Computed values

With PBE, we obtain for the (11-20) surface of MgZnO2 (P3m1) (9.8 Å film) (remark: doubtful: it includes the strain energy of another functional's geometry) a surface energy of 1.30 J/m². Calculations on the (1 0 0) face of zirconium orthogermanate (I-4m2) (5.8 Å thick layer) with rigid-ion Morse (force field) yield a surface energy of 1.81 J/m². Calculations on the (11-20) face of PbSb2O6-type strontium metaantimonate (8.0 Å thick layer) with PBE yield a surface energy of 1.10 J/m². Calculations on the (11-20) face of In2AlAsSb2 (P3m1) (6.7 Å thick layer) with PET-OMAD-S (machine-learned potential) yield a surface energy of 0.44 J/m². Calculations on the (0 1 0) face of GeSnO4 (Cmmm) (6.6 Å thick layer) with CHGNet 0.3.0+D3(BJ) (machine-learned potential) yield a surface energy of 1.06 J/m². Calculations on the (11-20) face of CuPt-ordered GaAlAs2 (6.0 Å thick layer) with r2SCAN+rVV10 (remark: doubtful: it includes the strain energy of another functional's geometry) yield a surface energy of 0.96 J/m². Calculations on the (0 0 1) face of rock salt scandium monoantimonide (11.8 Å thick layer) with WC (remark: doubtful: it includes the strain energy of another functional's geometry) yield a surface energy of 0.66 J/m². Calculations on the (11-20) surface of InGaAs2 (P3m1) (8.4 Å film) with optB88-vdW (remark: doubtful: it includes the strain energy of another functional's geometry) yield a surface energy of 0.54 J/m². Calculations on the (1 1 0) face of CuAl3 (P4/mmm) (3.9 Å thick layer) with SevenNet-0 (machine-learned potential) yield a surface energy of 0.89 J/m². Calculations on the (1 1 0) face of WNi (P4/mmm) (3.7 Å thick layer) with PET-OMat-S (machine-learned potential) yield a surface energy of 2.55 J/m². With LDA+U, we obtain for the (0 0 1) face of titania (Pnma) (9.0 Å thick layer) (remark: doubtful: it includes the strain energy of another functional's geometry) a surface energy of 1.00 J/m². Experiment gives TiO2 (rutile, P42/mnm) a mean surface energy of 2.2 J/m² (anhydrous surface). Calculations on the (1 0 0) face of Co2NiSi6 (Immm) (5.6 Å thick layer) with PET-MAD-S 1.6 (machine-learned potential) yield a surface energy of 1.80 J/m². Calculations on the (1 1 0) face of zinc blende mercuric selenide (4.3 Å thick layer) with PBEsol+D3 (remark: doubtful: it includes the strain energy of another functional's geometry) yield a surface energy of 0.30 J/m². With PBE, we obtain for the (110) surface of ZrS (P4/nmm) (7.7 Å film) a surface energy of 0.63 J/m². With PBE, we obtain for the (11-20) face of titanium(II) sulfide (P-6m2) (8.2 Å thick layer) a surface energy of 1.63 J/m². Calculations on the (1 0 0) face of Mn2RuPtP2 (Pmn2_1) (7.3 Å thick layer) with PET-OMat-S (machine-learned potential) yield a surface energy of 1.31 J/m². Calculations on the (11-20) surface of LaI (P63/mmc) (6.0 Å film) with r2SCAN+rVV10 yield a surface energy of 0.77 J/m². Calculations on the (1 0 0) face of zirconium titanate (Pmn2_1) (7.9 Å thick layer) with rigid-ion Morse (force field) yield a surface energy of 0.90 J/m². Calculations on the (11-20) face of W2MoN3 (P-6m2) (4.3 Å thick layer) with PBE (remark: doubtful: it includes the strain energy of another functional's geometry) yield a surface energy of 2.08 J/m². Calculations on the (11-20) face of zinc germanium dinitride (R3m) (9.7 Å thick layer) with r2SCAN yield a surface energy of 1.31 J/m². Calculations on the (11-20) face of beta-potassium bismuth disulfide (12.3 Å thick layer) with LDA (remark: doubtful: it includes the strain energy of another functional's geometry) yield a surface energy of 0.50 J/m². With PBEsol, we obtain for the (11-20) face of PdCoO2 delafossite (8.6 Å thick layer) (remark: doubtful: it includes the strain energy of another functional's geometry) a surface energy of 1.80 J/m². Calculations on the (11-20) face of Cd2Zn3S3Te2 (R3m) (8.2 Å thick layer) with PBE+D3 (remark: doubtful: it includes the strain energy of another functional's geometry) yield a surface energy of 0.32 J/m². Calculations on the (111) surface of Co (Fm-3m) (14.2 Å film) with PET-OMat-S (machine-learned potential) yield a surface energy of 2.06 J/m². In experiments on Co (Fm-3m), the mean surface energy is 2.282 J/m² (high temperature, near melting point). With PBE, we obtain for the (11-20) face of Ga4AlAs5 (R3m) (4.1 Å thick layer) a surface energy of 0.46 J/m². With MACE-MPA-0 (machine-learned potential), we obtain for the (0001) surface of hexagonal La2O3 (P-3m1) (12.4 Å film) a surface energy of 0.66 J/m². Calculations on the (0 0 1) face of anosovite-type tritantalum pentanitride (10.2 Å thick layer) with PBEsol yield a surface energy of 1.90 J/m². Calculations on the (0 1 0) face of Ge2STe (Cm) (6.0 Å thick layer) with PBEsol (remark: doubtful: it includes the strain energy of another functional's geometry) yield a surface energy of 0.47 J/m². With PBE, we obtain for the (101) surface of TiSb2 (I4/mcm) (4.4 Å film) a surface energy of 0.87 J/m². With MACE-MPA-0 (machine-learned potential), we obtain for the (1 0 0) face of GaAl6 (C2/m) (14.1 Å thick layer) a surface energy of 0.85 J/m². With PBE, we obtain for the (11-20) surface of ScZnAlO4 (R3m) (4.8 Å film) (remark: doubtful: it includes the strain energy of another functional's geometry) a surface energy of 1.40 J/m². With MACE-MPA-0 (machine-learned potential), we obtain for the (1 1 0) face of fergusonite yttrium orthoniobate (C2/c) (9.6 Å thick layer) a surface energy of 1.09 J/m².